Calculated properties

Q: What does HISS give for an O vacancy near the interface of SiO2 on Si0.5Ge0.5(001) strained to Si (5.7 Å into the amorphous SiO2 from interface 1, total charge 0, reaction: Si-Si + HF → Si-F + H-Si) (remark: one path at one site in one model; not checked against measurements)?
A: The TS energy referenced to the separated reactants, neutral site and gas-phase HF is 1.45 eV and the EFS − E(site⁰) − E(HF, gas) is -2.91 eV.

Q: What does r2SCAN give for an O vacancy near the interface of Si4O5N2 on Si(001) (0.8 Å into the amorphous Si4O5N2 from interface 1, total charge 0, reaction: among the atoms of Si-Si + HF, a step that breaks F-H and forms Si-F and Si-H) (remark: one path at one site in one model; a more direct path may be much lower; an end point may not be fully relaxed; may include a change elsewhere in the stack; more than one step, with one saddle converged; not checked against measurements)?
A: The TS energy referenced to the separated reactants, neutral site and gas-phase HF is 0.41 eV.